DFT results

mBEEF run on Sc2HfNiCu2Al3 (Amm2) (remark: doubtful: it includes the strain energy of another functional's geometry) finished: formation energy = -0.57 eV per atom
r2SCAN run on Fe3ZnAl4 (P4/mmm), neutral Zn-on-Fe antisite (site 2 of 3), 32-atom cell, from the pure elements (remark: doubtful) finished: formation energy = -0.68 eV
PBEsol run on Sc2Al (P63/mmc) finished: density of states within about 0.4 eV of the Fermi level = 1.119 states/eV per atom
PBEsol run on Sc3AlGe2Se2 (I4/mmm) finished: formation energy = -0.98 eV per atom
r2SCAN run on Ta3TiMo2Pt2 (I4mm) (remark: doubtful: the cell and its end members may not have kept one structure) finished: energy of mixing from Ti2MoPt and Ta2MoPt in the P4/mmm structure = -15.83 meV/atom
LDA run on Hf2Ni2Zn3 (100) surface (C2/m), thickness t = 12.3 Å finished: calculated band gap = 0.00 eV
HSE06 run on Nb6NiCu (I4/mmm), (100) surface, 6.9 Å film (remark: doubtful: it includes the strain energy of another functional's geometry) finished: surface energy = 2.31 J/m²
LDA run on TiMnO4 (P2/c), Vac_Ti^0, 24-atom supercell (remark: not the ground state) finished: net spin moment of the cell = 8 μB, largest spin moment on one atom = 2.147 μB
MS2 run on YSc4N5 (I4/m), (100) surface, 14.4 Å film finished: electron affinity = 2.98 eV
vdW-DF3-opt2 run on Y3PdAg2 (P4/mmm), (110) surface, 7.5 Å film finished: density of states within about 0.2 eV of the Fermi level = 0.889 states/eV per atom
PBEsol run on WTi3O8 (Immm), (010) surface, 9.8 Å film (remark: doubtful) finished: work function = 4.92 eV
B1WC run on Ca2MgSe3 (Immm), S substituting for Se (site 2 of 2), 1 in 15 finished: calculated widest gap near the Fermi level = 3.248 eV, calculated gap between filled and empty levels = 3.248 eV
r2SCAN run on Mg3RhAg2 (P-3m1) finished: density of states within about 0.4 eV of the Fermi level = 0.312 states/eV per atom
DD-PBE0 run on TeI4 (P-1) finished: calculated widest gap near the Fermi level = 1.710 eV, calculated gap between filled and empty levels = 1.710 eV
GAM run on ZrV4Ru5 (110) surface (P4/mmm), thickness t = 4.2 Å (remark: doubtful: it includes the strain energy of another functional's geometry) finished: surface energy = 2.61 J/m²
PET-OMat-S (machine-learned potential) run on L12 Pd3Sn (Pm-3m), As substituting for Sn, 1 in 8 finished: substitution energy = 1.32 eV
PBEsol run on TmPd2Si2 (100) surface (I4/mmm), thickness t = 6.1 Å finished: net magnetic moment = 0.25 μB per atom
r2SCAN+rVV10 run on LaCo2Ga5 (Immm), (100) surface, 7.9 Å film finished: density of states within about 0.2 eV of the Fermi level = 0.731 states/eV per atom
MACE-MPA-0 (machine-learned potential) run on Mg8Ni5PdCu2 (P2/m) finished: bulk modulus = 80 GPa
PBEsol run on Ta2Si (100) surface (Pnma), thickness t = 6.7 Å finished: density of states within about 0.2 eV of the Fermi level = 0.822 states/eV per atom
TM run on Nb3WMo4 (P4/mmm), Bi_W, substitution level 1/4 (remark: doubtful: it includes the strain energy of another functional's geometry) finished: substitution energy = 2.54 eV
PET-MAD-S 1.6 (machine-learned potential) run on In7Te (Fm-3m), In_i^0, supercell size: 32 atoms, chemical potential limit: Te-rich finished: formation energy = 0.83 eV
PET-OMAD-S (machine-learned potential) run on Zr3TiMo2N6 (P-1), neutral Mo-on-Zr antisite (site 2 of 2), 36-atom cell, from the pure elements finished: formation energy = 2.21 eV
HSE06 run on Ta2NbIn2Se6 (R32) finished: density of states within about 0.4 eV of the Fermi level = 0.268 states/eV per atom